First-principles data

| formula | space group | case | functional | remark | result |
|---|---|---|---|---|---|
| Sn$_3$NbS$_3$Se$_5$ | P3m1, no. 156 | at 1 GPa | r2SCAN+D3(BJ) | - | mean density of states in a window of roughly ±0.4 eV centred on E$_F$ 0.364 states/eV per atom |
| Al$_3$Ga$_2$B$_3$N$_8$ | P$\bar{6}$m2, no. 187 | - | v2-sregTM | - | effective mass of electrons 0.79 mₑ |
| FeSc$_2$Mg | P4/mmm, no. 123 | biaxial ε$_∥$ = +2%, (001) plane | HSE12 | - | lowest zone-center optical phonon frequency (negative if imaginary) 167.4 cm^-1 |
| Sn$_2$YNaO$_6$ | P4/mmm, no. 123 | - | GGA-PBEsol | - | effective mass of electrons 0.23 mₑ |
| CH8N4O4Te | P-1 | +2% biaxial strain in the (100) plane | r2SCAN+D3(BJ) | - | a-axis lattice constant 6.702 Å; unit-cell parameter b 7.141 Å; unit-cell parameter c 7.950 Å; theoretical density 2.636 g/cm^3; mean distance to the closest neighbouring atom 1.236 Å; shortest N–neighbor distance in the first coordination shell 1.009 Å |
| In$_2$AgCl$_7$ | R$\bar{3}$m, no. 166 | - | r²SCAN | - | theoretical density 4.051 g/cm^3; mean distance to the closest neighbouring atom 2.636 Å; a-axis lattice constant 4.839 Å; unit-cell parameter c 35.51 Å; average distance from the Cl site to its first coordination shell 3.012 Å |
| CSe2 | Pbcn | - | DD-r2SCANH | - | theoretical energy gap 4.26 eV |
| Ba2ScSe4 | I4/mmm | - | GGA-PBEsol | doubtful: the average over energy may be far from the value at the Fermi level itself, and can even change the other way | mean density of states in a window of roughly ±0.2 eV centred on E$_F$ 0.991 states/eV per atom |
| PdCoAu6 | I4/mmm | - | WC | - | mean density of states in a window of roughly ±0.2 eV centred on E$_F$ 0.792 states/eV per atom; spin polarization near the Fermi level -59.72 %; maximum atom-resolved spin moment 1.889 μB |
| NiVAs | Pnma, no. 62 | - | MGGAC | - | mean density of states in a window of roughly ±0.4 eV centred on E$_F$ 0.617 states/eV per atom |
| Ba2MnSe4 | I4/mmm | - | PBEsol+DMFT | not the ground state | largest long-lived d-shell local moment in the paramagnetic state 3.742 μB; highest instantaneous on-site magnetic moment of the d electrons 3.912 μB |
| beta-brass (ZnCu) | Pm$\bar{3}$m, no. 221 | biaxial ε$_∥$ = +0.75%, (111) plane | DFT-LDA | - | lowest zone-center optical phonon frequency (negative if imaginary) 228.3 cm^-1 |
| PbSn4CdSe6 | P2/m | - | r²SCAN | - | V/N 27.0 Å3/atom |
| Fe$_{10}$Mg$_2$As$_3$P | C2, no. 5 | - | HSEsol | - | theoretical energy gap 0.00 eV |
| Pt$_2$TiSe$_3$Te$_3$ | P31m, no. 157 | biaxial ε$_∥$ = +2.4%, (0001) plane | rev-vdW-DF2 | - | V/N 24.1 Å3/atom |
| SnNi$_5$Mg | P4/mmm, no. 123 | - | GGA-PBEsol | - | mean density of states in a window of roughly ±0.2 eV centred on E$_F$ 1.233 states/eV per atom; Voigt–Reuss–Hill shear modulus 43.82 GPa; polycrystalline Young's modulus (Hill) 119.5 GPa; elastic stiffness constant C$_{11}$ 162.3 GPa; elastic stiffness constant C$_{12}$ 146.1 GPa; elastic stiffness constant C$_{13}$ 121.4 GPa |
| Pb2CdSeTe2 | I4/mmm | - | DFT-LDA | - | ΔE$_f$ -0.33 eV/atom |
| AuTaS3 | Cmcm | - | GGA-PBEsol | - | V/N 17.9 Å3/atom |
| Ni$_2$IrTa | P4/mmm, no. 123 | - | HSE | without LO-TO splitting | ω$_{max}$(Γ) 245 cm^-1 |
| HoNaO$_2$ | R$\bar{3}$m, no. 166 | - | rVV10+U | - | maximum atom-resolved spin moment 3.849 μB |
| Al$_2$Cu$_4$Y$_3$ | C2/m, no. 12 | - | r²SCAN | - | theoretical density 5.572 g/cm^3; mean distance to the closest neighbouring atom 2.640 Å; a-axis lattice constant 10.66 Å; unit-cell parameter b 4.273 Å; unit-cell parameter c 8.190 Å; β (conventional cell) 113.3 deg |
| Ni$_3$Co$_4$Cu | C2/m, no. 12 | - | GGA-PBEsol | - | mean density of states in a window of roughly ±0.2 eV centred on E$_F$ 1.087 states/eV per atom; spin polarization near the Fermi level -71.63 %; maximum atom-resolved spin moment 1.602 μB |
| Cr$_2$Nb$_2$HfN$_5$ | Imm2, no. 44 | - | TASK | - | net spin moment 0.51 Bohr magnetons per atom |
| Zn$_4$CdSe$_3$Te$_2$ | Cm, no. 8 | biaxial ε$_∥$ = +1.6%, (001) plane | mBJ | - | theoretical direct gap E$_g$,dir 1.962 eV |